Simulation summary

DFT-r2SCAN predicts that orthorhombic Ni3Al (No. 65) has a V/N of 11.0 Å³/atom.

DFT-PBEsol gives tetragonal Mn2PtPdNi2 (No. 123) (pressure: 6 GPa) a V/N of 12.5 Å³/atom.

DFT-HSE06 gives tetragonal Cs5AuO2Te (No. 123) a V/N of 39.4 Å³/atom.

PET-OMat-S (machine-learned potential) gives monoclinic MgZnSSe (No. 10) (pressure: 6 GPa) a V/N of 17.4 Å³/atom.

DFT-PBEsol gives orthorhombic MgCd3SeTe3 (No. 38) a V/N of 32.4 Å³/atom.

vdW-DF2 gives GeC (P63/mmc) (-2.4% uniaxial strain along [0001]) a V/N of 18.1 Å³/atom.

GFN1-xTB (tight binding) gives monoclinic TiSnPt2S8 (No. 12) (+1.6% uniaxial deformation along [001]) a V/N of 19.2 Å³/atom.

PET-OMAD-S (machine-learned potential) gives TaNbC2 (P-6m2) (at 20 GPa) a V/N of 10.3 Å³/atom.